Computed values

compound  space group  case  functional  remark  result
Sr10Fe10O27  Pmm2  -  DFT (r2SCAN)  the magnetic order is undecided  magnetic moment 0.00 μB/atom
rhombohedral Al6 Gd2 Pd1 Si4  R3̄m  -  DFT (r2SCAN)  -  ΔH_f -0.49 eV/atom
trigonal Ga36 Se35 Te1  P3m1  -  HSE06+D3  -  magnetic moment 0.00 μB/atom
tetragonal Au2 Ba1 F8  I4̄  -  DFT (r2SCAN)  -  ρ_calc 6.31 g/cc; energy relative to competing phases -126 meV/atom; E_coh per atom 3.55 eV/atom
tetragonal Th2 Tl1  I4/mcm  (211) face  DFT (r2SCAN)  -  surface energy 1.07 J/m2
tetragonal Cr1 Nb2 Sb5 Ti8  I422  (100) face  the study of adsorption in BEEF-vdW (on RPBE's structures)  -  Bayesian error estimate σ for the adsorption energy of hydrogen (BEEF-vdW) 0.10 eV; BEEF-vdW ensemble standard deviation of the OH adsorption energy 0.25 eV; standard deviation of E_ads(H) − E_ads(OH) over the BEEF-vdW ensemble 0.16 eV
hexagonal Al3 B1 C3  P6₃/mmc  (101̄0) face  r2SCAN+rVV10  the crystal distorts in a learned potential  electron affinity χ from a semilocal functional 2.74 eV; VBM depth below vacuum (semi-local functional) 4.85 eV
monoclinic Ge1 Rh2 Sn1  P2₁  -  DFT (r2SCAN)  -  incompressibility 125 GPa
orthorhombic O32 Sn15 Zr1  Fmmm  -  B3LYP  -  theoretical bandgap 3.07 eV
orthorhombic Li1 O4 Si1 V1  Cmcm  -  r2SCAN+U  the crystal is unstable  reaction energy for O₂ evolution 7.36 eV per molecule
rhombohedral Al3 Er2 Ga1  R3̄m  (022̄1) face  DFT (r2SCAN)  -  surface energy 1.40 J/m2
hexagonal aluminum monotelluride  P6₃/mmc  -  hybrid DFT (HSE06)  -  theoretical direct gap E_g^dir 2.41 eV
Zr6CoSn2  P-62m  -  DFT (r2SCAN)  -  ρ_calc 7.27 g/cc; energy relative to competing phases 0 meV/atom; E_coh per atom 5.49 eV/atom; N(E_F) 0.91 per eV per atom
Zn2Si2SbAs3  C2  -  r2SCAN+rVV10  -  incompressibility 73 GPa
orthorhombic Al1 Sc3 Zn2  Cmmm  -  DFT (r2SCAN)  -  incompressibility 82 GPa
tetragonal In3 Sr1 Zn1  I4mm  (101) face  RPBE  -  non-dissociative NH₃ adsorption energy with the RPBE functional -0.54 eV
orthorhombic Bi1 Ca1 Li1  Pnma  -  hybrid DFT (HSE06)  -  theoretical bandgap 1.04 eV
rhombohedral As2 Ba3 O6  R3̄m  no spin  DFT (r2SCAN)  -  ΔH_f -2.43 eV/atom
tetragonal O11 Sr2 Ta8  I4/mmm  -  DFT (r2SCAN)  -  cell volume per atom 13.2 A^3/atom
tetragonal Gd2 Sb1  I4/mmm  -  r2SCAN+rVV10  -  ΔH_f -1.02 eV/atom
rhombohedral Al1 Sr2 Zn1  R3m  -  DFT (r2SCAN)  -  ΔH_f -0.22 eV/atom
tetragonal O5 Si1 V2  I4₁/amd  neutral vacancy on the O sublattice, O-rich  DFT (r2SCAN)  -  defect formation energy 5.77 eV
orthorhombic Ge1 Hf1 Se3  Pnma  -  r2SCAN+rVV10  -  ΔH_f -1.01 eV/atom
hexagonal Mo1 Ti15  P6̄m2  (0001) face, slab: large  DFT (r2SCAN)  -  H adsorption energy (r2SCAN) -1.45 eV; r²SCAN adsorption energy of OH -3.238 eV; r²SCAN adsorption energy difference ΔE_H − ΔE_OH 1.78 eV
Ti3NbAl2  P-3m1  (10-13) surface  DFT (r2SCAN)  -  work function Φ 4.04 eV
orthorhombic Ca1 Ge1 Se2  Pnma  -  r2SCAN+rVV10  -  incompressibility 25 GPa
B2 NiSi  Pm-3m  -  DFT (r2SCAN)  -  minimum anti-site pair energy 0.68 eV
Fe2GeO5  P-1  ion: H, by: interstitial, directions: 3  a learned potential (on structures that it relaxed and DFT didn't)  -  ML-potential 3D percolation barrier for interstitial H migration 0.987 eV
rhombohedral Mn3 O8 Pt1  R3̄m  -  r2SCAN+U+rVV10  -  incompressibility 80 GPa
triclinic Cr7 Cs24 O28 Te1  P1  -  hybrid DFT (HSE06)  the magnetic order is undecided  maximum local magnetic moment 1.52 Bohr magnetons; magnetic polarization J 0.02 T; energy gain of the FM state over the most stable alternative spin configuration -28 meV per magnetic atom
monoclinic rubidium tellurite  C2/m  -  hybrid DFT (HSE06)  -  magnetic moment 0.00 μB/atom
monoclinic Al3 N4 Sc1  Cm  P in an interstitial position  r2SCAN, against HSE06's band edges  -  donor ionization energy 2.72 eV; acceptor level position above E_v 2.85 eV; deepest defect level measured from the nearest band edge 2.31 eV